First-principles data

Q: What does r2SCAN+rVV10 give for a C atom (bonded to 3 H and C; one of 6 alike) of intact adsorbed SiH2(NHtBu)2 on bare monoclinic HfO2(-111) (coverage 0.76 per nm²) (remark: at best metastable, as a reacted form is lower)?
A: The d(C–H) is 1.09 angstrom, the interatomic distance between bonded C atoms is 1.53 angstrom and the vertical offset Δz from the highest non-H atom of the pre-adsorption surface is 2.6 angstrom.

Q: What does r2SCAN+rVV10 give for a C atom (in C9H17N2Zr; bonded to H, 2 C and Zr; one of 5 alike) of the adsorbed product of the step O-H* + ZrCp(NMe2)3 → O-Zr(C5H5)(NMe2)2* + HNMe2 on ZnO(0001) (wurtzite, hydroxylated, 5.6 bridging OH/nm²) (areal coverage of 0.92 per square nanometer) (remark: the slab has an unscreened polarization field; the product may have lower forms)?
A: The d(C–H) is 1.08 angstrom, the lower end of the C–C bond-length range is 1.41 angstrom, the d<sub>max</sub>(C–C) is 1.42 angstrom, the d(C–Zr) is 2.58 angstrom and the vertical offset Δz from the highest non-H atom of the pre-adsorption surface is 3.7 angstrom.

Task: estimate the r2SCAN+rVV10 result for a C atom (bonded to 2 H, C and Al; C-C 1.54 Å, C-Al 1.98 Å) of intact adsorbed AlEt3 on clean (-111) face of ZrO<sub>2</sub> in the monoclinic phase (areal coverage of 0.75 per square nanometer).
Answer: d(C–H) 1.10 angstrom and vertical offset Δz from the highest non-H atom of the pre-adsorption surface 2.9 angstrom